Computed values

Compound, Space group, System, Theory, Remark, Result
α-alumina, R-3c, "Ru interstitial defect (Ru(i)), charge +3, spin 1/2, about C1 symmetry, nucleus: Al with 6 O at 1.85 to 1.99 Å, 3.37 Å from the atom with the most spin, the higher in isotropic coupling's size of 2 such", DD-PBE0 on HSE06 geometries, -, integrated spin magnetization in the atom's Voronoi volume 0.003 electrons
diamond cubic Si, Fd-3m, "In on Si's site next to Se on Si's site, charge 0, spin 1/2, about C3v symmetry, nucleus: Si with 4 Si at 2.35 to 2.36 Å, 3.86 Å from the atom with the most spin, mean of 3 alike", HSE06, probably depends on the cell's size, integrated spin magnetization in the atom's Voronoi volume 0.009 electrons; Ns↑ − Ns↓ in the atom's PAW sphere 0.001 electrons; integrated p spin density inside the atomic PAW sphere 0.001 electrons
HfZrO4, Pc, "F on O's site next to Y on Zr's site, polar orthorhombic phase, Hf and Zr in alternate (001) planes, charge -1, spin 1/2, on the O site with 1 Hf and 2 Zr at a mean 2.11 Å, about C1 symmetry, nucleus: Y with 7 O at 2.14 to 3.05 Å and 1 F at 2.34 Å, part of the defect, 4.01 Å from the atom with the most spin", r²SCAN on HSE06 geometries, this charge is never the stable one, integrated spin magnetization in the atom's Voronoi volume 0.001 electrons
monoclinic hafnium oxide, -, "complex of Sc on the Hf site and F on the O site (Sc(Hf)–F(O)), charge -1, spin 1/2, on the O site with 3 Hf at a mean 2.08 Å, about C1 symmetry, nucleus: F with 1 Sc at 2.19 Å and 2 Hf at 2.19 to 2.23 Å, part of the defect, 2.19 Å from the atom with the most spin", r²SCAN on HSE06 geometries, -, integrated spin magnetization in the atom's Voronoi volume 0.009 electrons
rutile (titanium dioxide), -, "Re on the Ti site (Re(Ti)), charge 0, spin 3/2, about D2h symmetry, nucleus: O with 2 Ti at 1.95 Å and 1 Re at 2.00 Å, 2.0 Å from the atom with the most spin, mean of 4 alike", r²SCAN on HSE06 geometries, -, integrated spin magnetization in the atom's Voronoi volume 0.094 electrons
4H-SiC, P63mc, "Ga on Si's site next to interstitial H, 4H polytype, charge -1, spin 1/2, on the quasi-cubic site of Si, about Cs symmetry, nucleus: Si with 4 C at 1.87 to 1.91 Å and 1 H at 1.95 Å, 1.95 Å from the atom with the most spin, mean of 2 alike", r²SCAN on HSE06 geometries, this charge is never the stable one, integrated spin magnetization in the atom's Voronoi volume 0.012 electrons
cubic diamond (carbon), -, "complex of a Mg substitutional and a B substitutional (Mg(C)–B(C)), charge 0, spin 1/2, about Cs symmetry, nucleus: C with 4 C at 1.48 to 1.55 Å, 1.48 Å from the atom with the most spin", r²SCAN on HSE06 geometries, -, integrated spin magnetization in the atom's Voronoi volume -0.002 electrons
rutile SnO2, P42/mnm, "Zn on Sn's site next to interstitial H, charge 0, spin 1/2, about C1 symmetry, nucleus: Sn with 6 O at 2.01 to 2.15 Å, 2.15 Å from the atom with the most spin", r²SCAN on HSE06 geometries, -, integrated spin magnetization in the atom's Voronoi volume -0.007 electrons
monoclinic zirconia, P2_1/c, "complex of Y on the Zr site and Sc on the Zr site (Y(Zr)–Sc(Zr)), charge -1, spin 1/2, about C1 symmetry, nucleus: Sc with 7 O at 2.08 to 2.28 Å, part of the defect, 2.15 Å from the atom with the most spin", r²SCAN on HSE06 geometries, this charge is never the stable one, integrated spin magnetization in the atom's Voronoi volume -0.013 electrons
germanium, -, "vanadium interstitial defect, at the measured lattice, charge +2, spin 3/2, about Td symmetry, nucleus: Ge with 4 Ge at 2.44 to 2.52 Å and 1 V at 2.58 Å, 2.58 Å from the atom with the most spin, mean of 4 alike", HSE06, -, integrated spin magnetization in the atom's Voronoi volume 0.005 electrons; Ns↑ − Ns↓ in the atom's PAW sphere -0.005 electrons; integrated p spin density inside the atomic PAW sphere -0.021 electrons; d-projected spin magnetization within the atom's PAW sphere 0.010 electrons
α-quartz silica, P3_221, "complex of a Cu interstitial defect and Ga on the Si site (Cu(i)–Ga(Si)), charge -1, spin 1/2, about C1 symmetry, nucleus: Si with 4 O at 1.64 to 1.72 Å and 1 Cu at 2.34 Å, 2.34 Å from the atom with the most spin", HSE06, this charge is never the stable one, integrated spin magnetization in the atom's Voronoi volume 0.205 electrons; Ns↑ − Ns↓ in the atom's PAW sphere 0.032 electrons; integrated p spin density inside the atomic PAW sphere 0.052 electrons; d-projected spin magnetization within the atom's PAW sphere 0.024 electrons
wurtzite AlN, P63mc, "Fe on Al's site, charge +1, spin 2, about C3v symmetry, nucleus: Fe with 4 N at 1.89 to 1.91 Å, part of the defect and with the most spin", DD-PBE0 on HSE06 geometries, -, integrated spin magnetization in the atom's Voronoi volume 3.669 electrons
zinc oxide, -, "complex of In on the Zn site and Ag on the Zn site (In(Zn)–Ag(Zn)), charge +1, spin 1/2, about C1 symmetry, nucleus: Ag with 4 O at 2.06 to 2.38 Å, part of the defect and with the most spin", DD-PBE0 on HSE06 geometries, -, integrated spin magnetization in the atom's Voronoi volume 0.441 electrons
gallium nitride, -, "complex of S on the N site and Fe on the Ga site (S(N)–Fe(Ga)), charge 0, spin 2, about Cs symmetry, nucleus: Fe with 3 N at 1.97 to 2.05 Å and 1 S at 2.29 Å, part of the defect and with the most spin", HSE06, -, integrated spin magnetization in the atom's Voronoi volume 3.581 electrons; Ns↑ − Ns↓ in the atom's PAW sphere 0.030 electrons; integrated p spin density inside the atomic PAW sphere 0.061 electrons; d-projected spin magnetization within the atom's PAW sphere 3.399 electrons
β-Si3N4, P63/m, "Si on N's site next to Ti on Si's site, charge +2, spin 3/2, on the N site with 3 Si at a mean 1.74 Å, about Cs symmetry, nucleus: Si with 4 N at 1.72 to 1.79 Å, 3.5 Å from the atom with the most spin, mean of 2 alike", DD-PBE0 on HSE06 geometries, the ground state is unsure, integrated spin magnetization in the atom's Voronoi volume 0.004 electrons
zinc-blende InP, F-43m, "In on P's site, charge +2, spin 1, about C3v symmetry, nucleus: P with 4 In at 2.54 to 2.55 Å, 8.39 Å from the atom with the most spin, mean of 6 alike", DD-PBE0 on HSE06 geometries, the ground state is unsure, integrated spin magnetization in the atom's Voronoi volume 0.015 electrons
alpha-quartz germanium dioxide, P3_121, "complex of Y on the Ge site and Y on the Ge site (Y(Ge)–Y(Ge)), charge -1, spin 1/2, about C1 symmetry, nucleus: Y with 6 O at 2.10 to 2.91 Å, part of the defect, 6.58 Å from the atom with the most spin", PBEsol on HSE06 geometries, this charge is never the stable one, integrated spin magnetization in the atom's Voronoi volume 0.000 electrons
hafnon (hafnium silicate), -, "complex of a Hf-site vacancy and Si on the Hf site (V(Hf)–Si(Hf)), charge -1, spin 1/2, about C1 symmetry, nucleus: Hf with 8 O at 1.98 to 2.36 Å, 2.36 Å from the atom with the most spin", DD-PBE0 on HSE06 geometries, -, integrated spin magnetization in the atom's Voronoi volume -0.008 electrons
tetragonal zirconium silicate, I4_1/amd, "complex of a Si-site vacancy and P on the Si site (V(Si)–P(Si)), charge 0, spin 1/2, about Cs symmetry, nucleus: Si with 4 O at 1.62 to 1.64 Å, 4.32 Å from the atom with the most spin, mean of 2 alike", HSE06, -, integrated spin magnetization in the atom's Voronoi volume 0.000 electrons
gallium arsenide, -, "complex of a Ga-site vacancy and Se on the As site (V(Ga)–Se(As)), charge -1, spin 1/2, about Cs symmetry, nucleus: Ga with 4 As at 2.43 to 2.47 Å, 2.43 Å from the atom with the most spin, mean of 2 alike", HSE06, probably depends on the cell's size, integrated spin magnetization in the atom's Voronoi volume 0.007 electrons; Ns↑ − Ns↓ in the atom's PAW sphere -0.002 electrons; integrated p spin density inside the atomic PAW sphere 0.001 electrons; d-projected spin magnetization within the atom's PAW sphere 0.005 electrons